At the r²SCAN level, a neutral Ni vacancy in HoNiSi in Pnma (Ni-rich) shows a formation energy E_f of 1.77 eV.
At the r2SCAN+rVV10 level, a neutral Cd vacancy in Hg2Cd3SeS4 in I-4m2 (Cd-rich) shows a formation energy E_f of 3.69 eV.
According to r²SCAN, a neutral Y vacancy in YRh3B2 in P6/mmm (Y-rich) has a formation energy E_f of 3.78 eV.
At the r2SCAN+rVV10 level, a neutral Ba vacancy in BaPd2Zn2 in Fddd (Ba-rich) shows a formation energy E_f of 3.26 eV.
According to r²SCAN, a neutral Cu vacancy in LaCuS3 in P21 (Cu-rich) has a formation energy E_f of 0.93 eV.
At the r2SCAN+rVV10 level, the neutral tellurium vacancy in Cu2Ga2TeS3 in C2 (Te-rich conditions) shows a formation energy E_f of 2.26 eV.
At the r²SCAN level, the neutral magnesium vacancy in MgIrSn in F-43m (Mg-rich conditions) shows a formation energy E_f of 2.26 eV.
According to r2SCAN+U, the neutral molybdenum vacancy in monoclinic Gd2MoO6 (Mo-rich conditions) has a formation energy E_f of 10.90 eV.
At the r²SCAN level, the neutral oxygen vacancy in TiVO3 in R3c (O-rich conditions) shows a formation energy E_f of 6.08 eV.
According to r2SCAN+rVV10, the neutral gallium vacancy in BaGa2Se4 in Cccm (Ga-rich conditions) has a formation energy E_f of 4.39 eV.
At the r²SCAN level, the neutral oxygen vacancy in Sr2MgTeO6 in C2/m (O-rich conditions) shows a formation energy E_f of 3.79 eV.
According to r²SCAN, the neutral hafnium vacancy in Ba4Hf3O10 in I4/mmm (Hf-rich conditions) has a formation energy E_f of 16.19 eV.
According to r2SCAN+U, the neutral oxygen vacancy in CaTiO3 in R-3 (O-rich conditions) has a formation energy E_f of 6.33 eV.
At the r²SCAN level, the neutral oxygen vacancy in Na3CuO2 in Ibam (O-rich conditions) shows a formation energy E_f of 5.06 eV.
At the r2SCAN+rVV10 level, a neutral In vacancy in InAsSe in Pnma (In-rich) shows a formation energy E_f of 2.58 eV.
At the r2SCAN+rVV10 level, a neutral Zr vacancy in 1T-ZrTe2 in P-3m1 (Zr-rich) shows a formation energy E_f of 5.14 eV.
According to r²SCAN, the neutral rhodium vacancy in ScRhSi2 in Pnma (Rh-rich conditions) has a formation energy E_f of 3.37 eV.
According to r²SCAN, the neutral oxygen vacancy in CsCuO in Cmcm (O-rich conditions) has a formation energy E_f of 4.10 eV.
At the r²SCAN level, the neutral oxygen vacancy in CsNaTiO3 in Cmcm (O-rich conditions) shows a formation energy E_f of 6.12 eV.
At the r²SCAN level, the neutral carbon vacancy in ScNb4C4 in I4/m (C-rich conditions) shows a formation energy E_f of 1.74 eV.
At the r²SCAN level, the neutral calcium vacancy in Ca3Pt4Cd8 in Fm-3m (Ca-rich conditions) shows a formation energy E_f of 1.97 eV.
According to r²SCAN, the neutral aluminum vacancy in MAX-phase Hf2AlC (Al-rich conditions) has a formation energy E_f of 2.92 eV.
At the r2SCAN+rVV10 level, the neutral copper vacancy in LiCuTe in P4/nmm (Cu-rich conditions) shows a formation energy E_f of -0.49 eV.
At the HSE06 level, the neutral sulfur vacancy in wurtzite-stannite Ag2HgGeS4 (S-rich conditions) shows a formation energy E_f of 1.56 eV.